First-principles data

At the HSE06@PBE level, the (010) surface of H-LaBO₃ (film 5.1 angstroms in thickness) shows an ionization potential of 7.73 eV. At the r2SCAN+D4 level, InGaAl₂N₄ in Cm (remark: doubtful: it includes the strain energy of another functional's geometry) shows a formation energy of -1.02 eV/atom. At the DFT-PBE level, the neutral point defect V_{Al} (next to 4 Ag and 8 Al) in AlAg in P4/mmm (24-atom supercell, Ag-rich conditions) (remark: doubtful) shows a formation energy of 0.61 eV. According to PBE+D3(BJ), In₄GaP₃As₂ in P1 has a volume of 25.8 Å³/atom.